First-principles data

Task: estimate the r2SCAN result for a two-dimensional (2D) nanosheet of germanium monosulfide (GeS) (remark: doubtful).
Answer: electron effective mass 0.59 electron masses

Q: What does PBE give for scandium niobate (ScNbO4) (P-4m2) (remark: doubtful)?
A: The electron effective mass is 0.60 electron masses.

Q: What does PBE give for HfTeO4 (Cmmm) (remark: doubtful)?
A: The electron effective mass is 0.45 electron masses.

Q: What does PBEsol give for InScO3 (R3c)?
A: The electron effective mass is 0.39 electron masses.

Q: What does r2SCAN give for ZrPtS4 (P2/m)?
A: The electron effective mass is 0.43 electron masses.

Task: estimate the PBEsol result for bixbyite alumina.
Answer: electron effective mass 0.38 electron masses

Q: What does AM05 give for Ba3Pb2O7 (Fmmm) (at the lattice parameters of Ba3Ti2O7)?
A: The electron effective mass is 0.30 electron masses.

Q: What does PBE give for ordered CdSn0.5Ge0.5O3 (R3)?
A: The electron effective mass is 0.16 electron masses.

Q: What does r2SCAN give for TiSi2C3 (P3m1)?
A: The electron effective mass is 0.94 electron masses.

Task: estimate the RPBE result for Cu2CdSiSe4 (I-4) ((001)-plane biaxial strain: +2.4%, cell clamped out of plane).
Answer: electron effective mass 0.09 electron masses

Task: estimate the SCAN result for YLuO3 (P3m1) (-2% biaxial strain in the (0001) plane).
Answer: electron effective mass 0.55 electron masses

Q: What does PBE give for ZrSn3S8 (R-3m) ((0001) biaxial strain, ε = -0.75%)?
A: The electron effective mass is 0.47 electron masses.

Q: What does GLLB-SC give for lithium disilicate (Li2Si2O5) (Ccc2) ((001)-plane biaxial strain: +3%, cell clamped out of plane)?
A: The electron effective mass is 0.60 electron masses.

Task: estimate the PBEsol result for Ca2AlTaO6 (I4/m).
Answer: electron effective mass 1.13 electron masses

Task: estimate the PBEsol result for Ga6AlP2As5 (Cm).
Answer: electron effective mass 0.06 electron masses

Q: What does AM05 give for BaFCl (P4/nmm) ((100) biaxial strain, ε = -1%)?
A: The electron effective mass is 0.60 electron masses.

Task: estimate the r2SCAN result for aluminum niobate (AlNbO4) (Pbcn) ((001) biaxial strain, ε = +2.4%).
Answer: electron effective mass 1.12 electron masses

Task: estimate the PBEsol result for ordered In0.5Ga0.5N (P3m1) ((0001) biaxial strain, ε = +2.4%) (remark: doubtful: the gap is so narrow that the bands may be inverted).
Answer: electron effective mass 0.04 electron masses

Q: What does RPBE give for ordered Cd0.25Zn0.75O (Cm) (+1% uniaxial deformation along [100])?
A: The electron effective mass is 0.10 electron masses.

Task: estimate the PBEsol result for Ga2Al2P3As (Pm) (+3.6% biaxial strain in the (100) plane, other dimensions held).
Answer: electron effective mass 0.09 electron masses

Q: What does PBE give for PtP2SnSe6 (C2) (+1% uniaxial deformation along [001])?
A: The electron effective mass is 0.54 electron masses.

Q: What does r²SCAN+rVV10 give for Sc4InAl2GaN8 (P2/m) (+2% uniaxial strain along [010], other dimensions held)?
A: The electron effective mass is 0.34 electron masses.

Task: estimate the PBEsol result for Cu2ScAlO4 (P-3m1).
Answer: electron effective mass 0.61 electron masses

Task: estimate the GLLB-SC result for Na3AlP2 (C2/c) ((001)-plane biaxial strain: -4.5%, cell clamped out of plane).
Answer: electron effective mass 0.55 electron masses

Q: What does PBEsol give for Na3BN2 (P2_1/c) ((100) biaxial strain, ε = -1.6%)?
A: The electron effective mass is 0.45 electron masses.

Task: estimate the r2SCAN result for a sheet of WSSe (+1% biaxial strain in its plane).
Answer: electron effective mass 0.30 electron masses

Q: What does r²SCAN+rVV10 give for Pb2ZrTiO6 (Amm2) (remark: doubtful: the result may have an error that comes from the set-up or the analysis)?
A: The electron effective mass is 0.53 electron masses.

Q: What does r2SCAN give for Cd3HgTe2Se2 (Pm)?
A: The electron effective mass is 0.06 electron masses.

Q: What does SCAN give for PbTi2SnO6 (P4/mmm) (remark: doubtful)?
A: The electron effective mass is 0.70 electron masses.

Q: What does PBEsol give for ScIn2AlO6 (R3) (+1% uniaxial deformation along [1-100]) (remark: doubtful: the differences between the cells may be largely numerical noise or rounding)?
A: The electron effective mass is 0.32 electron masses.

Q: What does SCAN give for ordered NaTa0.5Nb0.5O3 (Pmm2) (remark: doubtful)?
A: The electron effective mass is 0.44 electron masses.

Task: estimate the PBEsol result for Sn4Ge2SeTe5 (P3m1) ((0001)-plane biaxial strain: +3%, cell clamped out of plane) (remark: doubtful).
Answer: electron effective mass 0.21 electron masses